{"compound": "monoclinic K2In2Al3F13", "space_group": "C2/m, No. 12", "method": "r²SCAN+rVV10", "net magnetization [μ_B/atom]": 0.00}
{"compound": "tetragonal SrPb3Ti4O12", "space_group": "I4mm, No. 107", "method": "HSE06", "net magnetization [μ_B/atom]": 0.00}
{"compound": "2H-PbI2", "space_group": "P-3m1", "method": "r2SCAN", "net magnetization [μ_B/atom]": 0.00}
{"compound": "RbGa(SeO4)2", "space_group": "P321", "method": "r2SCAN", "net magnetization [μ_B/atom]": 0.00}
{"compound": "tetragonal NiRuIr2", "space_group": "I4/mmm, No. 139", "method": "PBEsol", "net magnetization [μ_B/atom]": 0.00}
{"compound": "monoclinic NaAgBi2S4", "space_group": "C2, No. 5", "method": "r2SCAN", "net magnetization [μ_B/atom]": 0.00}
{"compound": "monoclinic LiBiCl4", "space_group": "P2/c, No. 13", "method": "r²SCAN+rVV10", "net magnetization [μ_B/atom]": 0.00}
{"compound": "monoclinic BaTeO2F4", "space_group": "Cm, No. 8", "method": "r2SCAN", "net magnetization [μ_B/atom]": 0.00}
{"compound": "orthorhombic NaLaSnSe4", "space_group": "Ama2, No. 40", "method": "r²SCAN+rVV10", "net magnetization [μ_B/atom]": 0.00}
{"compound": "CaYPtSi3", "space_group": "Imm2", "method": "r2SCAN", "net magnetization [μ_B/atom]": 0.00}
{"compound": "tetragonal LaAc2In", "space_group": "P4/mmm, No. 123", "method": "r²SCAN+rVV10", "remark": "the magnetic order is undecided", "net magnetization [μ_B/atom]": 0.00}
{"compound": "monoclinic Na2TiO3", "space_group": "C2/m, No. 12", "method": "HSE06", "net magnetization [μ_B/atom]": 0.00}
{"compound": "KAu3S2", "space_group": "P-3m1", "method": "r²SCANh", "net magnetization [μ_B/atom]": 0.00}
{"compound": "CdBe2Br6", "space_group": "Pmm2", "method": "rev-vdW-DF2", "net magnetization [μ_B/atom]": 0.00}
{"compound": "orthorhombic ScOF", "space_group": "Pmmn, No. 59", "method": "r²SCAN+rVV10", "net magnetization [μ_B/atom]": 0.00}
{"compound": "tetragonal ScZnGa2", "space_group": "P4/mmm, No. 123", "method": "r2SCAN", "net magnetization [μ_B/atom]": 0.00}
{"compound": "hexagonal LiCaSi", "space_group": "P-6m2, No. 187", "method": "r²SCAN+rVV10", "net magnetization [μ_B/atom]": 0.00}
{"compound": "cubic Ac2MgGeO6", "space_group": "Fm-3m, No. 225", "method": "r2SCAN", "net magnetization [μ_B/atom]": 0.00}
{"compound": "monoclinic Sb2TeSe2", "space_group": "Cm, No. 8", "method": "rev-vdW-DF2", "net magnetization [μ_B/atom]": 0.00}
{"compound": "monoclinic RbSnBrF2", "space_group": "P2_1/m, No. 11", "method": "r²SCAN+rVV10", "net magnetization [μ_B/atom]": 0.00}
{"compound": "cubic SrTl7", "space_group": "Fm-3m, No. 225", "method": "PBEsol", "net magnetization [μ_B/atom]": 0.00}
{"compound": "orthorhombic RhTeCl", "space_group": "Pmmn, No. 59", "method": "r²SCAN+D4", "net magnetization [μ_B/atom]": 0.00}
{"compound": "tetragonal LiTi2NbIn2", "space_group": "P4/mmm, No. 123", "method": "r2SCAN", "remark": "the magnetic order is undecided", "net magnetization [μ_B/atom]": 0.05}
{"compound": "AsP7", "space_group": "Cm", "method": "rev-vdW-DF2", "net magnetization [μ_B/atom]": 0.00}